Simulation summary

r2SCAN+rVV10 gives the reaction Si-H + HBr → Si-Br + H2 of one molecule with one Si-H bond in hydrogenated amorphous silicon carbonitride (SiCN:H) with 39% H (modelled as Si36N22C28H54) (at one 1.49 Å bond picked as typical, with the attacked Si bonded to 2 H and 2 C, and the leaving H to 1 Si) (remark: not checked against measurements; the glass is a bond-switching model) a reactant complex energy with respect to the isolated molecule and the empty glass of -0.38 eV.
rev-vdW-DF2 on r2SCAN+rVV10 geometries predicts that the reaction Ca-O + H2O → Ca-OH + H-O of one molecule with one Ca-O bond in amorphous CaMgSi₂O₆ network (at one 2.36 Å bond picked as typical, with the attacked Ca bonded to 6 O, and the leaving O to 1 Si, 1 Mg and 1 Ca at angles of 104° and 129° to the bond) (remark: not checked against measurements; a learned potential made the glass; other bonds change too; the search is unsure in glasses with a metal) has a reactant complex energy with respect to the isolated molecule and the empty glass of -0.85 eV.